r2SCAN+rVV10 gives elemental antimony (space group Im-3m) a mean Bader basin volume (Sb) of 26.5 Å³.
r2SCAN+rVV10 gives C14H20N2S2 (space group P2_1/c) a nearest neighbours (C–H) of 1.08 Å, a nearest neighbours (C–N) of 1.31 Å and a nearest neighbours (C–S) of 1.71 Å.
r2SCAN gives BiGaRh2S6 (space group P21/m) a mean Bader basin volume (Bi) of 21.9 Å³, a mean Bader basin volume (Ga) of 12.7 Å³, a mean Bader basin volume (Rh) of 14.2 Å³ and a mean Bader basin volume (S) of 22.6 Å³.
HSE06 gives C8H20N2NiO6 (space group P2_1/c) a computed least direct gap of 5.78 eV.
r2SCAN predicts that Sr3Pd4Ge2 (space group C2/m) has a states at the Fermi level of 0.49 per eV per atom.
HSE06 gives GaTeI7 (space group Pc) a computed least direct gap of 2.56 eV, a computed band gap with spin-orbit coupling of 2.18 eV and a computed least direct gap with spin-orbit coupling of 2.31 eV.
r2SCAN gives HfNbAs (space group Pnma) a mean interband ε2 from 800 to 2500 nm of 34.
r2SCAN gives Pd6Ag2BAs (space group R-3) a field gradient Vzz (Ag) of -2.65 ×10²¹ V/m², a field gradient's asymmetry (Ag) of 0.02, a field gradient Vzz (B) of -0.09 ×10²¹ V/m², a field gradient's asymmetry (B) of 0.00, a quadrupole coupling size (B) of 0.087 MHz and a highest NQR line (B) of 0.043 MHz.